Computed values

Ca2IClF2 (P4mm) by r2SCAN+SOC → valence spin splitting 0.00 meV, conduction spin splitting 0.00 meV
monoclinic KClO3 (P21/m) by r2SCAN+SOC → valence spin splitting 0.00 meV, valence spin splitting coefficient α 0.00 eV Å, conduction spin splitting 0.00 meV, conduction spin splitting coefficient α 0.00 eV Å
C₆H₁₄N₄S₂ (#2) by r2SCAN+SOC → valence spin splitting 0.00 meV, valence spin splitting coefficient α 0.00 eV Å, conduction spin splitting 0.00 meV, conduction spin splitting coefficient α 0.00 eV Å
PdTe₂O₅ (#15) by r2SCAN+SOC → valence spin splitting 0.00 meV, valence spin splitting coefficient α 0.00 eV Å, conduction spin splitting 0.00 meV, conduction spin splitting coefficient α 0.00 eV Å
AcH(CN₂) (#63) by r2SCAN+SOC → valence spin splitting 0.00 meV, valence spin splitting coefficient α 0.00 eV Å, conduction spin splitting 0.00 meV, conduction spin splitting coefficient α 0.00 eV Å
K3LiCe3S8 (R-3m) by r2SCAN+SOC → valence spin splitting 0.00 meV, valence spin splitting coefficient α 0.00 eV Å, conduction spin splitting 0.00 meV, conduction spin splitting coefficient α 0.00 eV Å
FrAsH (#12) by r2SCAN+SOC → valence spin splitting 0.00 meV, valence spin splitting coefficient α 0.00 eV Å, conduction spin splitting 0.00 meV, conduction spin splitting coefficient α 0.00 eV Å
Na2LiMgH5 (Cmc21) by r2SCAN+SOC → valence spin splitting 0.00 meV, conduction spin splitting 0.00 meV
MgGaAlO4 (P4122) by r2SCAN+SOC → valence spin splitting 0.00 meV, conduction spin splitting 0.00 meV
ordered Hg₀.₂₅Cd₀.₇₅Br₂ (#166) by r2SCAN+SOC → valence spin splitting 0.00 meV, valence spin splitting coefficient α 0.00 eV Å, conduction spin splitting 0.00 meV, conduction spin splitting coefficient α 0.00 eV Å
Pb₂TeO₆ (#163) by r2SCAN+SOC → valence spin splitting 0.00 meV, valence spin splitting coefficient α 0.00 eV Å, conduction spin splitting 0.00 meV, conduction spin splitting coefficient α 0.00 eV Å
Cd₂K₂TeO₆ (#12) by r2SCAN+SOC → valence spin splitting 0.00 meV, valence spin splitting coefficient α 0.00 eV Å, conduction spin splitting 0.00 meV, conduction spin splitting coefficient α 0.00 eV Å
BiCdO2Br (P21/m) by r2SCAN+SOC → valence spin splitting 0.00 meV, valence spin splitting coefficient α 0.00 eV Å, conduction spin splitting 0.00 meV, conduction spin splitting coefficient α 0.00 eV Å
TaAcRa₂O₆ (#12) by r2SCAN+SOC → valence spin splitting 0.00 meV, valence spin splitting coefficient α 0.00 eV Å, conduction spin splitting 0.00 meV, conduction spin splitting coefficient α 0.00 eV Å
Sr₆CuC₂N₇ (#14) by r2SCAN+SOC → valence spin splitting 0.00 meV, valence spin splitting coefficient α 0.00 eV Å, conduction spin splitting 0.00 meV, conduction spin splitting coefficient α 0.00 eV Å
Mo₂Rb₂O₇ (#2) by r2SCAN+SOC → valence spin splitting 0.00 meV, valence spin splitting coefficient α 0.00 eV Å, conduction spin splitting 0.00 meV, conduction spin splitting coefficient α 0.00 eV Å